Simulation summary

With r²SCAN+rVV10, we obtain for MgGeP2(100)/ZnO(11-20) a work of separation of 1.53 J/m², a shortest distance across of 1.63 Å and an interface dipole of 0.227 eV.

Calculations on CuAlSe2(101)/AgGaS2(101) with r²SCAN+rVV10 yield a work of separation of 1.28 J/m², a shortest distance across of 2.26 Å and an interface dipole of -0.189 eV.

Calculations on Ba2ZrS4(001)/BaS3(001) with r²SCAN+rVV10 yield a work of separation of 0.320 J/m², a shortest distance across of 3.22 Å and an interface dipole of -0.190 eV.

Calculations on tetragonal ZrO2(100)/CuGaS2(110) with r²SCAN+rVV10 yield a work of separation of 1.50 J/m², a shortest distance across of 1.87 Å and an interface dipole of -2.01 eV.

With r²SCAN+rVV10, we obtain for AlN(0001)A/MnPS3(001), lattice match 2 a work of separation of 0.979 J/m², a shortest distance across of 1.62 Å and an interface dipole of 0.705 eV.

With r²SCAN+rVV10, we obtain for AlF3(01-12)/NiWO4(010) a work of separation of 0.694 J/m², a shortest distance across of 2.01 Å and an interface dipole of 0.168 eV.

With r²SCAN+rVV10, we obtain for MgAl2O4(110)/Bi2Al4O9(010), lattice match 2 a work of separation of 0.690 J/m², a shortest distance across of 1.89 Å and an interface dipole of 0.928 eV.

Calculations on KPrS2(0001)/MoSe2(0001) with r²SCAN+rVV10 yield a work of separation of 0.213 J/m², a shortest distance across of 3.29 Å and an interface dipole of -1.45 eV.